First-principles data

Within a mean-field microkinetic model on r2SCAN+rVV10//rev-vdW-DF2 (worse than guessing on published processes), thermally activated atomic layer deposition of CoSi on (100)-oriented, Co/Si-terminated CoSi via alternating pulses of Co(acac)3 (first) and SiH₃N(CH₃)₂ (second) (doses: 10 Pa for 2 s then 100 Pa for 10 s, with 5 s purges, acac: acetylacetonate) (remark: this model missed its lab check; the model has no sink for the precursor's carbon, so any that stays limits growth; the slab's lower magnetic state isn't used; no growth of CoSi, with solid SiO2 favoured; that may be false, as this functional puts deposition too far uphill) is found to have a net number of Co atoms deposited per unit area per cycle at 100 °C of 0.00 atoms/nm², a net number of Si atoms deposited per unit area per cycle at 100 °C of 0.00 atoms/nm², a net number of Co atoms deposited per unit area per cycle at 200 °C of 0.00 atoms/nm², a net number of Si atoms deposited per unit area per cycle at 200 °C of 0.00 atoms/nm², a net number of Co atoms deposited per unit area per cycle at 300 °C of 0.00 atoms/nm² and a net number of Si atoms deposited per unit area per cycle at 300 °C of 0.00 atoms/nm².